DFT results

formula & space group & system & functional & remark & result & experiment \\
\hline
GaAlP2 & R3m & Se substituting for P (next to 3 Al and 1 Ga), under +4.5% of biaxial strain in the (0001) plane ({111} on the underlying cubic axes), 1 in 14 & PBEsol & - & substitutional energy 0.29 eV & - \\
high-temperature clinoenstatite (MgSiO3) & C2/c & (001) surface, 9.8 Å film & PBEsol & - & CBM depth below vacuum 3.14 eV & - \\
Al2In3P3Sb2 & #8 & - & PBE & doubtful & m_h* (harmonic average over directions) 0.295 mₑ & - \\
Rb2SnBr3Cl3 & #42 & - & r2SCAN+D3(BJ)-ATM & - & mean high-frequency relative permittivity 3.035; n_avg (long-wavelength limit, mean over directions) 1.742 & - \\
ordered InSe0.5S0.5 & #160 & 2D sheet, layer count 3 & PBE0@PBE & doubtful & VBM depth below vacuum 6.67 eV & - \\
KLaO2 & R-3m & Ba substituting for La, 1 in 7 & PBE0 & - & calculated energy of the lowest unoccupied state relative to the highest occupied state 0.000 eV; net spin magnetisation per cell 1 Bohr magnetons; highest spin magnetic moment among all atomic sites 0.127 Bohr magnetons & - \\
GaNbO4 & #119 & (100) slab, thickness t = 7.6 Å & r2SCAN & - & VBM depth below vacuum 7.44 eV & - \\
HfSn3Se3S5 & - & 2D sheet & r2SCAN & - & VBM depth below vacuum 6.49 eV & - \\
MnP-type NiSi & Pnma & (001) surface, 5.5 Å film & RPBE & doubtful: it includes the strain energy of another functional's geometry & surface energy 1.68 J m⁻² & - \\
TiNbSi4 & #22 & (110) slab, thickness t = 4.1 Å & r2SCAN & - & surface energy 2.00 J m⁻² & - \\
TiSSe & #156 & neutral selenium interstitial, 27-site supercell & LDA & - & N(E) within ~0.4 eV of E_F 0.402 states/eV per atom & - \\
BaPCl & #9 & (010) slab, thickness t = 4.7 Å & PBE & doubtful: it includes the strain energy of another functional's geometry & surface energy 0.16 J m⁻² & - \\
Fe5Ni & Cmmm & (010) surface, 7.8 Å film & PBE & - & net magnetic moment μ 2.25 μB per atom & - \\
NbPS & Immm & - & optB88-vdW & - & N(E) within ~0.2 eV of E_F 0.621 states/eV per atom & - \\
2H ε-GaSe & - & 2D sheet, 1 ML & HSE06@PBE & - & CBM depth below vacuum 3.46 eV & GaSe (phase not stated): electron affinity 3.35 eV \\
BiSbS3 & - & tin incorporated on the bismuth sublattice in a sheet, sublattice concentration 1/4 & PBE & - & E_vac − E_F 5.55 eV & - \\
MgGeNSb & #156 & neutral germanium interstitial, 36-atom cell, chemical potentials of the pure elements & r2SCAN & - & formation enthalpy 1.40 eV & - \\
NbNO & #109 & (100) slab, thickness t = 7.8 Å & HSE06@PBE & - & VBM depth below vacuum 7.17 eV & - \\
YSc2N3 & Immm & (001) surface, 4.9 Å film & PBEsol & - & mean NN distance 2.259 Å; slab thickness d between the centres of the outermost atoms 3.244 Å; shortest interatomic distance d_min 2.224 Å & - \\
Y2Sc2In3N7 & #44 & carbon incorporated on the nitrogen sublattice (site 1 of 7), dopant: C, 14.3% & HSE03 & doubtful & calculated largest eigenvalue gap in the neighborhood of the Fermi level 0.736 eV; net spin magnetisation per cell 0.383 Bohr magnetons; highest spin magnetic moment among all atomic sites 0.164 Bohr magnetons & - \\
hexagonal GaP & - & (10-10) slab, thickness t = 10.0 Å & HSE06@PBE & - & VBM depth below vacuum 5.66 eV & GaP (F-43m): ionisation energy 6.01 eV \\
cubic K2SiF6 & - & neutral hydrogen interstitial, 36-atom cell, chemical potentials of the pure elements & PBEsol & - & formation enthalpy 2.52 eV & - \\
Pb3STe2 & #139 & (100) slab, thickness t = 6.7 Å & r2SCANh & doubtful & E_vac − E_F 4.50 eV & - \\
epsilon-FeSi & P213 & (001) surface, 6.6 Å film & PBEsol & doubtful & surface energy 2.58 J m⁻² & - \\